Calculated properties

r²SCAN+rVV10 predicts that the reaction Al(CH3)3(g) → Al(CH3)2* + CH3* (dissociative adsorption; Al(CH3)2 goes to the C atom and CH3 to the Si atom) at an atom of a step's edge and a top atom bonded to it (bare Si and bare C) on otherwise hydrogen-covered (0001̄) face of 4H-SiC with bilayer steps (in-plane supercell area 2.62 nm²) (remark: not checked against measurements) has a ΔE_ads before reaction (negative if bound) of -1.67 eV and a reaction energy relative to the separated reactants of -3.28 eV.

r²SCAN+rVV10 gives Si(100)-(2×1), with one Cl on each dimer atom, after replacing 1.7 Cl per nm² by F (1.18 nm² cell) a back bonds broken per computational cell of 0.0.

RPBE ΔSCF on r²SCAN+rVV10 geometries gives an O atom (in C8H10O2Ru; bonded to C, and to Ru of the surface; one of 2 alike) of the adsorbed product of the step Ru(dmbd)(CO)3 → Ru(dmbd)(CO)2* + CO* (dmbd = 2,3-dimethylbutadiene) on Ru(0001), with a quarter layer of O in hcp hollows (2×2) (coverage 0.99 per nm²) (remark: its lab check passed, but had no case like this; the product may have lower forms) a BE(O 1s) relative to the Fermi edge with single-line experimental calibration of 531.03 eV.

binary-encounter-Bethe (BEB) theory on Hartree-Fock orbitals with an ωB97M-V threshold gives gaseous SCl2 (name: sulfur dichloride) (remark: not checked against measurements) a total ionisation cross section σ_ion for 70 eV electrons of 9.47 Å², a total ionisation cross section σ_ion for 100 eV electrons of 9.06 Å², a total ionisation cross section σ_ion for 200 eV electrons of 6.97 Å², a total ionisation cross section σ_ion for 500 eV electrons of 3.97 Å² and a total ionisation cross section σ_ion for 1000 eV electrons of 2.38 Å².

harmonic transition-state theory on optB88-vdW//rev-vdW-DF2 gives H atom transfer from adsorbed SiHCl₂ to the Si-terminated Mo₃Si(110) surface, leaving SiCl₂* (remark: the same calculation in rev-vdW-DF2 missed its lab check on barriers) a log10 of the forward rate constant in s⁻¹ at 200 °C of 8.6, a log10 of the forward rate constant in s⁻¹ at 300 °C of 9.4, a log10 of the forward rate constant in s⁻¹ at 400 °C of 9.9 and a log10(k_rev/s⁻¹) at 300 °C, per site at unit coverages of 11.5.

B3LYP-D4/C-PCM with 12 explicit outer waters gives aqueous-phase [Mg(OH)(H₂O)₅]+ (octahedrally coordinated, singlet spin state) an average Mg–O distance to the hydroxo ligands of 2.035 angstrom, a mean Mg–O(water) bond distance of 2.129 angstrom, an average number of HBs donated to the outer solvating waters of 10.3 and a mean number of hydrogen bonds donated to the solute by outer-shell water molecules of 5.7.

PBEsol (partly with r²SCAN force constants) + T-matrix and Boltzmann transport gives substitutional Cr on the Ga site in ZnInGaO₄ in R3m, no. 160 (ordered host, defect charge +1, spin moment 2 μB per defect, carrier scattering of phonons omitted, defect density 1E20/cm³, direction-averaged) (remark: the same calculation in r2SCAN missed its lab check on dopants that give free carriers; the defect's scattering is probably a little low; leaves out scattering by the defect's spin or reorientation; the real, disordered material conducts heat much less well) a lattice contribution to the thermal conductivity at 200 K of 38.3 W/(m·K), a lattice contribution to the thermal conductivity at 400 K of 15.7 W/(m·K) and a lattice contribution to the thermal conductivity at 600 K of 9.81 W/(m·K).

r²SCAN+rVV10//rev-vdW-DF2 gives the dissociation of Mo(NH₃)(CO)₃* into Mo(NH₃)(CO)₂* and CO* on Mo/N-terminated β-Mo₂N(001) (remark: this method puts whole depositions too far uphill; the surface itself rearranges) a ΔE_rxn (species adsorbed separately) of -0.57 eV.